Simulation summary

crystal, symmetry, case, theory, remark, result
CHC adsorbed on Al/Rh-terminated RhAl(110), -, 1.01 nm² cell, rev-vdW-DF2, not checked against measurements; the surface itself rearranges; lies above a mixture of thinner and denser layers in rev-vdW-DF2, "adlayer formation energy per adsorbate at 9.9/nm², with gaseous CH₄ and H₂ as reference states 4.14 eV"
F on O's site in a stack of orthorhombic Hf0.5Zr0.5O2 between TiN(111) electrodes, -, "1.1 Å from the electrode's outer plane at interface 1, at a site bonded to 3 Ti + 1 Zr, 6.3×10¹³ per cm²", DFT (PBEsol), one site in one model; includes another atom's leaving its site; the oxide holds a little charge at the Fermi level; only its sign was checked against measurements, electron injection barrier shift (positive = EWF increase) 0.00 eV
bare Co(0001), -, "surface Co atom (bonded to 9 Co, and to C of the adsorbate; 0.1 Å above the adsorbate-free surface's top heavy atom) beside reacted MgCp2 (split into C5H5Mg (on Co) and C5H5 (on Co)), coverage 1.19 per nm²", RPBE ΔSCF on r2SCAN+rVV10 geometries, "its lab check passed, but had no case like this; its calibration, in a metal, may not carry over; other products may be lower; about the mean of a spin-split line", "Co 2p3/2 binding energy (referenced to the Fermi level, calibrated to one measured line) 778.18 eV"
intermediate formed during Si–O scission of the SiO₂ model cluster Si(OSiH₃)(OH)₂-OSiH₃ by aqueous HCl, -, "3 further explicit waters, etchant at 1 mol/L, its parts already together, associative path; at this point: adduct", ωB97M-V/SMD//B3LYP-D4, -, Wiberg bond index of the Si–O bond to the leaving group 0.41; partial charge on the central Si from IAO population analysis 1.77 e; IAO atomic charge on the departing O atom -0.86 e; Wiberg bond order of the new Si–Cl bond 0.58
OH-terminated amorphous SiO₂ (4.1 OH nm⁻²), -, "reaction O-H* + Ru(EtCp)(dmpd) → O-Ru(EtCp)* + Hdmpd (Ru(EtCp)(dmpd) = (2,4-dimethylpentadienyl)(ethylcyclopentadienyl)ruthenium) at a full inhibitor layer of (dimethylamino)trimethylsilane (bound by SiMe3(NMe2) + H* → SiC3H9* + C2H7N; 2.8 per nm²), 1.45 nm² cell", ωB97M-V//r2SCAN+rVV10, "not checked against measurements; from a constrained structure, not a true saddle; one patch of a glass that a learned potential made; the slab has a lower form", "TS energy relative to separated reactants 2.03 eV; surface reaction barrier starting from the adsorbed state 2.78 eV; ETS(inhibited) − ETS(uninhibited), each at its best site 2.49 eV"
reaction Ru(acac)(CO)2* → Ru(acac)(CO)* + CO* on Al-terminated RuAl(100), -, acac: acetylacetonate, rev-vdW-DF2, this method puts whole depositions too far uphill, reaction energy with each species adsorbed separately 0.85 eV
acid–base equilibrium [Ru(C₃H₃O₄)(H₂O)₄]²⁺ ⇌ H⁺ + [Ru(C₃H₂O₄)(H₂O)₄]⁺ in aqueous medium, -, "ligand, in any protonation state: malonate", ωB97M-V/C-PCM//B3LYP-D4 with no outer waters and a literature proton hydration energy, the same calculation in ωB97M-V/SMD missed its lab check, negative base-10 logarithm of the acid dissociation constant at 25 °C -8.1
substitutional F on the O site in amorphous In-Ga-O (In:Ga = 1:1), -, "at an O site originally bonded to Ga at 1.98 Å, Ga at 2.04 Å, In at 2.16 Å, In at 2.54 Å, Fermi level at the conduction band minimum, against ½F2 and ½O2", HISS, a learned potential made the glass; not checked against measurements; one site in one model, E_f (q = +1) -0.42 eV; E_f (q = -1) 0.65 eV
amorphous In-Ga-Zn-O (In:Ga:Zn = 3:1:1), -, "O atom (bonded to 1 In, 1 Ga and 1 Zn at 1.84 to 2.21 Å), defect-free, quenched sample 3", LAK on r2SCAN geometries, such values missed their lab check; a learned potential made the glass, ¹⁷O quadrupole coupling constant (C_Q) 4.19 MHz
reaction of [Zr(OH)₄(H₂O)₂] with CH₄N₂O in water to give [Zr(CH₄N₂O)(OH)₄(H₂O)] and H₂O, -, "ligand, in any protonation state: urea", LC-ωPBE-D3(BJ)/SMD//B3LYP-D4 with no outer waters, "not checked against measurements, and ωB97M-V/SMD's mean absolute error on binding constants is 8.1 log units", logarithm of the equilibrium constant (log_10 K) at 25 °C 1.2
bare (100)-oriented silicon surface with asymmetric dimers in a primitive (2×2) pattern, -, "C atom (bonded to H and 2 C; one of 2 alike) of intact adsorbed benzotriazole, coverage 0.85 per nm²", PBEsol ΔSCF on r2SCAN+rVV10 geometries, "its lab check passed, but had no case like this; less sure, as electrons probably drifted into a level that the hole pulls down", BE(C 1s) relative to E_vac of the surface prior to adsorption (single-line experimental calibration) 290.13 eV
gaseous InClBr, -, name: bromochloroindium, ωB97M-V without VV10//ωB97X-D3(BJ), not checked against measurements, electronic contribution to the mean static polarizability 11.8 Å3
"TS3 of the aqueous Si(NHSiH₃)₂(OH)-NHSiH₃ + H2O reaction assisted by NH₃ (Si–N cleavage, cluster model of SiN_x)", -, "3 further explicit waters, etchant at 1 mol/L, associative path; at this point: H transfer", B3LYP-D4/C-PCM, -, Si–N distance to the leaving group 1.836 Å; imag. freq. (abs. value) 1019 1/cm
complex formation in water (C₂H₄NO₂⁻ + [Ga(H₂O)₆]³⁺ ⇌ [Ga(C₂H₄NO₂)(H₂O)₄]²⁺ + 2 H₂O), -, "ligand, in any protonation state: glycinate", DLPNO-CCSD(T)/CBS//B3LYP-D4 plus ωB97M-V/SMD solvation with no outer waters, the same calculation in ωB97M-V/SMD missed its lab check; the method's mean absolute error on like measurements is 9.5 log units, base-10 logarithm of the binding constant K at 25 °C 24.3
Re₃B, "Cmcm, #63", -, LAK, not checked against measurements; the lattice has imaginary phonons at 295 K in one or more functionals, "specific Sharvin conductance, (001) plane 0.843 ×10¹⁵ S/m²; specific Sharvin conductance, (100) plane 0.912 ×10¹⁵ S/m²; specific Sharvin conductance, (010) plane 0.518 ×10¹⁵ S/m²; specific Sharvin conductance, (110) plane 0.889 ×10¹⁵ S/m²; specific Sharvin conductance, (101) plane 0.927 ×10¹⁵ S/m²; specific Sharvin conductance, (011) plane 0.772 ×10¹⁵ S/m²"
the gas-phase dissociative ionization e⁻ + SiF2I2 → SiFI2 + F⁺ + 2 e⁻, -, -, CCSD(T)//ωB97X-D3(BJ), not checked against measurements, 0 K thermochemical limit for the reaction 23.82 eV